W, (110) surface plane, 6.8 Å thick layer | GGA-PBE | near-Fermi-level density of states (DOS, window half-width ≈ 0.2 eV) 0.908 states/eV per atom
BiSb₃Se₆ [Cm, No. 8] | MACE-MPA-0+D3(BJ) (machine-learned potential) | modulus of rigidity (Hill average) 16.29 GPa | isotropic Young's modulus in the Voigt–Reuss–Hill (VRH) scheme 42.49 GPa | Poisson's ratio νH in the Hill approximation 0.304
AgGaSeTe [Cc, No. 9] | HSE06@PBE | calculated VBM–CBM gap 1.12 eV
Al₃GeMo₃Si₂ [C2, No. 5] | r²SCAN | formation energy -0.36 eV atom⁻¹
Ta2W3N5 [P-6m2] | GGA-PBE | near-Fermi-level density of states (DOS, window half-width ≈ 0.4 eV) 0.385 states/eV per atom
Ba₃O₉Sn₂Zr [P4/mmm, No. 123], point defect V_Sn⁰, cell size N_atoms = 30 | GGA-PBEsol | avg. 1NN radial relaxation around the defect (+ outward, − inward) 0.057 Å | maximum displacement of a host atom from its unrelaxed position 0.148 Å
CdGaInSe₄ [P222, No. 16] | WC | highest Gamma-point phonon wavenumber of the calculated cell 255.4 cm-1 | energy of mixing ΔE_mix (reference states: CdIn₂Se₄ and CdGa₂Se₄, both in space group P-42m) -0.993 meV per atom
Ga2AlBi3 [I-4m2], (100) surface, 6.7 Å film | GGA-PBEsol | ⟨dNN⟩ 2.739 Å | z_max − z_min of the slab's atomic positions 5.055 Å | min. internuclear distance 2.729 Å